Calculated properties

Calculations on Hf3SnN2 in P63/mmc with r²SCAN yield a magnetic moment per atom of 0.00 μB per atom. With r2SCAN+rVV10, we obtain for TaNiSi in Pnma a magnetic moment per atom of 0.00 μB per atom. Calculations on Sc2Mg2Zr in I4/mmm with r²SCAN yield a magnetic moment per atom of 0.00 μB per atom. With r²SCAN, we obtain for Rb2MnTe2 in Ibam a magnetic moment per atom of 0.00 μB per atom. With r2SCAN+rVV10, we obtain for AgZn2InPo4 in I-42m a magnetic moment per atom of 0.00 μB per atom. With r2SCAN0, we obtain for CuTaO3 in C2/m a magnetic moment per atom of 0.00 μB per atom. Calculations on Zn2SeS in P-4m2 with HSE yield a magnetic moment per atom of 0.00 μB per atom. With vdW-DF-cx, we obtain for CsTlO2 in R-3m a magnetic moment per atom of 0.00 μB per atom. Calculations on CaCdW2O8 in I-4 with r²SCAN yield a magnetic moment per atom of 0.00 μB per atom. Calculations on TlCdBr3 in Pnma with r²SCAN yield a magnetic moment per atom of 0.00 μB per atom. Calculations on MgCd2S3 in Cmc21 with HSE yield a magnetic moment per atom of 0.00 μB per atom. Calculations on Cu16Cd7CrO32 in I-4 with r2SCAN+U (remark: the magnetic order is undecided) yield a magnetic moment per atom of 0.07 μB per atom.